DFT results

Task: estimate the r2SCAN result for Cs3TlF6 in I4/mmm.
Answer: average Bader charge of Cs 0.92 e, average Bader charge of Tl 1.90 e and average Bader charge of F -0.78 e

Q: What does r2SCAN give for ErPtSi in Pnma, No. 62?
A: The average Bader charge of Er is 1.69 e, the average Bader charge of Pt is -1.79 e and the average Bader charge of Si is 0.09 e.

Task: estimate the r2SCAN result for CMo3Re2 in P4_132, No. 213.
Answer: average Bader charge of Mo 0.82 e, average Bader charge of Re -0.47 e and average Bader charge of C -1.51 e

Task: estimate the r2SCAN+rVV10 result for C12H8Cl2N2O4S in P-1, No. 2.
Answer: average Bader charge of C 0.06 e, average Bader charge of H 0.16 e, average Bader charge of O -0.93 e, average Bader charge of N -0.51 e, average Bader charge of S 3.20 e and average Bader charge of Cl -0.24 e